DFT results

baddeleyite (ZrO₂), Ba on the Zr site by DD-RSH-CAM => Ba dopant offset from the lattice site at q = +2 0.65 Å